B2 ZrZn; DFT-LDA; formation energy from the elements: -0.3 eV atom⁻¹
Ba2ZrO3 (barium zirconium oxide) in Immm; r2SCAN+rVV10; formation energy from the elements: -2.9 eV atom⁻¹